HSE06 gives BaRh2Zn2 [I4/mmm] a density of states within about 0.4 eV of the Fermi level of 0.246 states/eV per atom.
PBEsol gives neutral Al on the Ru site (site 2 of 3) in triclinic Al₃Ru₅Ta₂ [P1̄] (supercell of 30 atoms) a density of states within about 0.4 eV of the Fermi level of 0.322 states/eV per atom.
LDA predicts that Sc8GeAs5 [I-4] has a density of states within about 0.4 eV of the Fermi level of 0.875 states/eV per atom.
r²SCAN+D3(BJ) gives a neutral C interstitial in V6RhCu [Pm-3] (32-atom cell) a density of states within about 0.4 eV of the Fermi level of 0.992 states/eV per atom.
SOGGA predicts that neutral Sc on the Rh site in tetragonal Ga₂RhSc₃ [P4/mmm] (supercell of 24 atoms) has a density of states within about 0.4 eV of the Fermi level of 0.694 states/eV per atom.
PBEsol gives orthorhombic RhNbAs₂ [Pnma] a density of states within about 0.4 eV of the Fermi level of 0.472 states/eV per atom.
mBEEF predicts that Rh substituting for Nb in AlB2-type NbB2 [P6/mmm] (1 in 8) has a density of states within about 0.4 eV of the Fermi level of 0.316 states/eV per atom.
HSE06 gives a substitutional Mn impurity at the Cu site in tetragonal Al₇Cu [P4/mmm] (1/8 substitution) a density of states within about 0.4 eV of the Fermi level of 0.314 states/eV per atom, a spin polarisation near the Fermi level of -0.76 % and a largest spin moment on one atom of 4.034 μB.